Computed values

r2SCAN-D4//ωB97X-D3(BJ) run on gas-phase dissociative ionization e⁻ + GeMe3(NH2) → GeMe3 + NH2⁺ + 2 e⁻ (remark: not checked against measurements) finished: thermochemical threshold at 0 K = 14.63 eV
r2SCAN+rVV10 run on polar Pca2₁ phase of Hf₀.₅Zr₀.₅O₂ with 6.25 cat.% Ba and compensating vacancies on 3.12% of O sites, (001) film, -2% biaxial strain, one Hf₁₅Zr₁₅Ba₂O₆₂ SQS (remark: not checked against measurements) finished: direction-averaged clamped-strain static permittivity = 22.0, static relative permittivity ε_r along the film normal at constant strain = 25.5, ε_∞ (mean) = 4.86, clamped static relative permittivity along a (long axis) = 19.3, ε_22^S (static) = 21.2, static k value along the polar c axis at fixed strain = 25.5
rev-vdW-DF2 run on reaction NH₃* + Cl* → NH₂* + HCl* on Al-terminated θ-CuAl₂(001) (remark: this method missed its lab check; a lower minimum lies just before the saddle) finished: barrier height from the separately adsorbed reactants = 1.63 eV
B2GP-PLYP-D3(BJ)//ωB97X-D3(BJ) run on gaseous NiBr2⁺, doublet, rearranged, cation of: nickel dibromide (remark: a ground state's spin is unsure) finished: E_elec(S = 3/2) − E_elec(S = 1/2) = 0.13 eV
transition-state theory on rev-vdW-DF2//r2SCAN+rVV10 run on bare Ru(0001) surface, reaction [C5H7O2]* + Ru(chd)(CO)3 → [C5H7O2]Ru(chd)(CO)2* + CO (Ru(chd)(CO)3 = tricarbonyl(1,3-cyclohexadiene)ruthenium) at a full inhibitor layer of acetylacetone (enol) (bound by Hacac → C5H7O2* + ½ H2; 2.5 per nm²), less one molecule per cell,, surface cell area 1.57 nm², p = 10 Pa (remark: not checked against measurements; an unconfirmed saddle; with estimated vibrations) finished: log10 of the forward rate constant from the adsorbed state (s⁻¹) at 250 °C = -11.7
transition-state theory on optB88-vdW//r2SCAN+rVV10 run on bare Mo(110) surface, tricarbonyl(cycloheptatriene)molybdenum adsorbed on a full inhibitor layer of butylphosphonic acid (bound by BuPO3H2 → PC4H10O3* + ½ H2; 5.9 per nm²), less one molecule per cell,, surface cell area 1.54 nm² (remark: not checked against measurements; the reference layer relaxed to a lower form; with estimated vibrations) finished: log10 k_des (k_des in s⁻¹) for desorption of the intact molecule at 150 °C = 10.3, log10 k_des (k_des in s⁻¹) for desorption of the intact molecule at 250 °C = 11.8, log10 k_des (k_des in s⁻¹) for desorption of the intact molecule at 350 °C = 12.7
HSE06 run on beta-N₄Si₃ (space group P6₃/m, #176), Ge incorporated on the Si sublattice neighboring a N monovacancy, N site with Si coordination number 3 and average bond distance 1.73 Å, supercell moment 0 μB for charge +1, 1 μB for charge 0, metastable atomic arrangement for charge +1 finished: configuration coordinate displacement ΔQ for the +1/0 transition = 2.22 amu^½ Å, largest single-atom relaxation between charge states +1 and 0 = 0.18 Å
HSE06 on r2SCAN geometries run on non-crystalline In-Zn oxide of metal composition In:Zn = 1:1, O atom (bonded to 1 In and 3 Zn; 3.65 Å from the defect) at interstitial H (charge +1; as a hydroxyl; nearest metals Zn at 2.3 Å, Zn at 2.5 Å, In at 2.7 Å, Zn at 2.7 Å and In at 2.9 Å) (remark: such values missed their lab check; a learned potential made the glass; includes a lasting rearrangement of the glass) finished: NQCC C_Q for ¹⁷O = -1.63 MHz
HSE06 run on monoclinic (P21/c) ZrO2 with In on 3.12% of the cation sites and Ta on 3.12% of the cation sites, stress-free, one quasi-random Zr30InTaO64 cell (remark: not checked against measurements) finished: ε_∞ (mean) = 4.52
r2SCAN+rVV10 run on Si(100)-(2×1), with one H on each dimer atom, band of the rock of CH3 bonded to N (the highest in wavenumber of 3 such; 2 modes per cell) at the reacting site after the step Si-H* + HfCp(NMe2)3 → Si-Hf(C5H5)(NMe2)2* + HNMe2, 1.2 nm² cell (remark: the product may have lower forms) finished: intensity-weighted average harmonic wavenumber = 1277 1/cm
LAK on r2SCAN geometries run on amorphous 3:2:1 indium-gallium-zinc oxide, Ga atom (neighbours O at 1.83, 1.83 and 1.83 Å; nearest metal In at 3.06 Å; 2.01 Å from the defect) at an O vacancy (charge +1; the missing O was bonded to 1 In, 2 Ga and 1 Zn; nearest metals In at 2.0 Å, Ga at 2.0 Å, Zn at 2.5 Å, Ga at 2.5 Å and Ga at 3.5 Å) (remark: not checked against measurements; a learned potential made the glass; the isotropic part lacks core polarization; this form is never the stable one in HSE06) finished: ⁶⁹Ga isotropic HFC constant = 637 MHz, ⁶⁹Ga hyperfine tensor principal component with the smallest absolute value = 582 MHz, intermediate-magnitude ⁶⁹Ga A-tensor principal component = 585 MHz, largest-magnitude ⁶⁹Ga A-tensor principal component = 743 MHz
LAK on r2SCAN geometries run on amorphous 2:1:2 indium-gallium-zinc oxide, H atom (of a hydroxyl; nearest O at 1.020 and 1.52 Å; its O has Ga at 1.88 Å (which has 4 O), Zn at 2.03 Å (4 O), Zn at 2.14 Å (6 O)) at interstitial H (charge +1; as a hydroxyl; nearest metals Ga at 2.3 Å, Ga at 2.3 Å, Zn at 2.7 Å, In at 2.8 Å and Zn at 3.0 Å) (remark: such values missed their lab check, which had only other elements; a learned potential made the glass) finished: ²H quadrupole coupling C_Q (eQV_zz/h) = 0.144 MHz, quadrupole asymmetry parameter η = 0.04
ωB97M(2)//PBE0-D3(BJ) run on gas-phase reaction ScCp2(CF3) → ScCp2 + CF3 (remark: not checked against measurements) finished: bond dissociation enthalpy (BDE) at 298 K = 338.2 kJ/mol
r2SCAN-D4//ωB97X-D3(BJ) run on the gas-phase dissociation SnH2Ph → SnHPh + H (remark: not checked against measurements) finished: bond strength (BDE, 0 K) = 2.02 eV
r2SCAN ΔSCF run on a-InGaZnO₄, Zn atom (neighbours O at 2.00, 2.02, 2.03 and 2.44 Å; H at 1.59 Å; nearest metal Zn at 2.85 Å; 1.59 Å from the defect) at interstitial H (charge -1; as H on metal; nearest metals Zn at 1.6 Å, In at 2.1 Å, Zn at 2.8 Å, In at 3.0 Å and Ga at 3.3 Å) (remark: not checked against measurements; a learned potential made the glass; usually not the lowest form at this charge; without the cell's charged background, about 0.2 eV higher per unit of positive charge) finished: Zn 2p core-level shift (CLS) from the mean Zn binding energy in the pristine film = 0.07 eV
r2SCAN run on Σ29 (423)[11-2] symmetric tilt grain boundary in bcc Nb finished: min. Nb-Nb interatomic distance, d_min = 2.51 Å
r2SCAN+rVV10 run on (0001)-oriented wurtzite AlN between short-circuited (110)-oriented TiN electrodes, 8 cation planes thick, rock-salt TiN strained to fit the film, abrupt single-domain model, at the interface that the polarization points toward (remark: not checked against measurements; the electrode is strained by up to 6.0%) finished: distance along the interface normal from the film's last cations to the 1st electrode layer = 2.07 Å, buckling of the first electrode layer = 0.38 Å, Bader charge per unit area of the electrode half nearer the interface = -4.10 e/nm², mean N Bader charge (outermost N sites of the film) = -2.39 e, greatest out-of-plane protrusion of the film's N atoms past its interfacial cation layer = -0.17 Å
r2SCAN run on amorphous In-Zn oxide (In:Zn = 1:5), O atom (bonded to 1 In and 3 Zn; to 4 Zn without the defect; 3.87 Å from the defect) at interstitial H (charge -1; as a hydroxyl; nearest metals In at 2.3 Å, Zn at 2.4 Å, Zn at 2.5 Å, Zn at 2.5 Å and Zn at 2.6 Å) (remark: not checked against measurements; a learned potential made the glass; metals trap two of the electrons, and in HSE06 such forms are almost never as stable as charge +1; without the cell's charged background, about 0.2 eV higher per unit of positive charge; with the core hole its sign may differ) finished: initial-state chemical shift of the O 1s binding energy from its mean in the defect-free film = 0.19 eV, initial-state O 1s core-level binding energy shift relative to the same atom in the defect-free structure = 0.00 eV
transition-state theory on rev-vdW-DF2//r2SCAN+rVV10 run on clean Si(001)-2x1, reaction Si2H6(g) → Si2H5* + H* (dissociative adsorption; Si2H5 goes to the Ga atom and H to the Si atom) at the two atoms of one dimer (bare Si and bare Ga), 2.36 nm² supercell (remark: r2SCAN+rVV10 missed its lab check on barriers; one fragment hasn't reached its own site) finished: log10 of the number of barrier crossings per second per free site from the gas at 1 Torr, 400 °C = 2.5, log10 of the number of barrier crossings per second per free site from the gas at 1 Torr, 600 °C = 2.5, log10 of the number of barrier crossings per second per free site from the gas at 1 Torr, 800 °C = 2.5, log10 of the number of barrier crossings per second per free site from the gas at 1 Torr, 1000 °C = 2.5, log10[k(400 °C)/s⁻¹], starting from the adsorbed state = 9.0, log10[k(600 °C)/s⁻¹], starting from the adsorbed state = 9.7
PBE0-D3(BJ) on r2SCAN+rVV10 geometries run on Si₄O₅N₂ (amorphous), one NO molecule, one cell's bottleneck, ring atoms: 7 Si + 3 N + 4 O, center to nearest atom of undisturbed glass: 2.13 Å, shortest contact: N–O 2.39 Å (remark: not checked against measurements; a learned potential made the glass; the search can miss sites where the gas takes an electron or reacts) finished: bottleneck energy of the easiest permeation path through the glass, relative to the permeant in vacuum = 1.83 eV, E_TS − E_min for diffusion (TS: highest point of the easiest path through the glass, min: lowest-energy site) = 2.00 eV
ωB97M-V//ωB97X-D3(BJ) run on gas-phase reaction VOBr₃⁻ → VOBr₂⁻ + Br (remark: not checked against measurements; unsure, as CCSD(T) disagrees) finished: dissociation energy D_0 = 3.06 eV
r2SCAN on r2SCAN+rVV10 geometries run on free-standing ZrO₂ slab (parent phase: polar orthorhombic Pca21, orientation: (111), cation layers: 5), polar c axis, NH₂⁻ groups added to the positive face and H⁺ ions to the negative face, 1 of each per 46 Å² surface cell (remark: not checked against measurements; sensitive to the arrangement of H) finished: E_vac(P+ face) − E_vac(P− face) = 0.05 eV
ωB97M(2)//PBE0-D3(BJ) run on the gas-phase reaction Se(OMe)2 → SeH(OMe) + HCHO (remark: not checked against measurements) finished: enthalpy change of the reaction at 298 K = 43.2 kJ/mol
ωB97M-V/SMD//B3LYP-D4 run on second transition state in the aqueous cleavage of the Si-N bond of Si(OH)3-N(CH3)2 (a cluster model of SiCN) by acid hydrolysis with H3O⁺, 3 further explicit waters, etchant at 1 mol/L, associative path; at this point: Si-N breaks and 4 H transfers finished: Wiberg bond order between the central Si and the leaving N = 0.23, q_IAO(central Si) = 1.89 e, IAO charge on the leaving N = -0.50 e